Crystal	Space group	System	Functional	Remark	Result
monoclinic ZrO2	P21/c	Cl on O's site next to Sc on Zr's site, charge -1, spin 1/2, on the O site with 3 Zr at a mean 2.09 Å, about C1 symmetry, nucleus: Sc with 6 O at 2.03 to 2.61 Å and 1 Cl at 2.40 Å, part of the defect, 4.63 Å from the atom with the most spin	r²SCAN on HSE06 geometries	transition-metal guests' couplings missed their lab check	isotropic ⁴⁵Sc hyperfine coupling constant A_iso 0.63 MHz; axial anisotropic part b of the scandium-45 hyperfine tensor (A∥ = a + 2b) 0.18 MHz
wurtzite AlN	P63mc	Sc on Al's site next to a vacancy of N, charge 0, spin 1/2, about Cs symmetry, nucleus: Al with 3 N at 1.89 to 1.92 Å, 2.99 Å from the atom with the most spin, mean of 2 alike	hybrid DFT (HSE06)	the sign means little, as η is near 1	²⁷Al nuclear quadrupole coupling constant (NQCC) -5.15 MHz; EFG asymmetry parameter η 0.95